Relaxed structures from a DFT study of the reaction AlH3(N(CH3)3)* → AlH3* + N(CH3)3* on Al-terminated γ-TiAl(110) precovered with 7.3 Br per nm²

They can include metastable forms and reference structures, such as a clean host or a free molecule. Learned potentials proposed many of the starting structures, and made any amorphous part.

A slab (Al48Br10Ti36), relaxed in rev-vdW-DF2 with the first 48 atoms held:
94
Lattice="12.1905 0 0 -4.0635 11.2331 0 0 0 27.5" pbc="T T F"
Al 0 1.404 6
Al 4.064 1.404 6
Al 8.127 1.404 6
Al 0 4.212 6
Al 4.064 4.212 6
Al 8.127 4.212 6
Al 0 7.021 6
Al 4.064 7.021 6
Al 8.127 7.021 6
Al 0 9.829 6
Al 4.064 9.829 6
Al 8.127 9.829 6
Ti 2.032 0 7.404
Ti 6.095 0 7.404
Ti 10.159 0 7.404
Ti 2.032 2.808 7.404
Ti 6.095 2.808 7.404
Ti 10.159 2.808 7.404
Ti -2.032 5.617 7.404
Ti 2.032 5.617 7.404
Ti 6.095 5.617 7.404
Ti -2.032 8.425 7.404
Ti 2.032 8.425 7.404
Ti 6.095 8.425 7.404
Al 0 1.404 8.808
Al 4.064 1.404 8.808
Al 8.127 1.404 8.808
Al 0 4.212 8.808
Al 4.064 4.212 8.808
Al 8.127 4.212 8.808
Al 0 7.021 8.808
Al 4.064 7.021 8.808
Al 8.127 7.021 8.808
Al 0 9.829 8.808
Al 4.064 9.829 8.808
Al 8.127 9.829 8.808
Ti 2.032 0 10.212
Ti 6.095 0 10.212
Ti 10.159 0 10.212
Ti 2.032 2.808 10.212
Ti 6.095 2.808 10.212
Ti 10.159 2.808 10.212
Ti -2.032 5.617 10.212
Ti 2.032 5.617 10.212
Ti 6.095 5.617 10.212
Ti -2.032 8.425 10.212
Ti 2.032 8.425 10.212
Ti 6.095 8.425 10.212
Al 0.01 1.42 11.58
Al 4.05 1.378 11.607
Al 8.13 1.382 11.605
Al 4.071 4.223 11.581
Al 8.118 4.182 11.642
Al 0.009 4.26 11.603
Al 8.115 7.001 11.597
Al 8.121 9.824 11.594
Al 0.014 7.035 11.692
Al 4.059 7.041 11.684
Al -0.001 9.805 11.69
Al 4.057 9.825 11.69
Ti 6.082 2.709 12.921
Ti 10.209 2.801 12.906
Ti 2.016 2.881 12.922
Ti 10.22 0.023 13.003
Ti 6.113 5.567 12.989
Ti 10.142 5.611 12.974
Ti -2.063 8.392 13.035
Ti 6.102 8.434 12.995
Ti -2.111 11.221 12.984
Ti 2.077 5.671 13.084
Ti 2.015 11.185 13.076
Ti 2.048 8.425 13.162
Al 8.248 1.347 14.343
Al 4.126 4.165 14.315
Al 3.864 1.334 14.358
Al 0.029 1.404 14.401
Al -0.116 4.272 14.381
Al 8.084 6.965 14.408
Al 8.109 9.854 14.434
Al 4.854 6.986 14.872
Al 5.052 9.872 15.024
Al -1.093 6.932 15.078
Al -1.033 9.888 15.053
Al 6.824 4.638 15.287
Br 1.926 10.018 15.306
Br 2.324 6.793 15.419
Br 3.998 2.751 16.432
Br 8.062 2.889 16.45
Br 0.063 2.777 16.474
Br 8.12 8.436 16.529
Br 5.632 5.9 17.132
Br -0.76 6.501 17.322
Br 4.875 10.226 17.312
Br -1.009 10.438 17.306
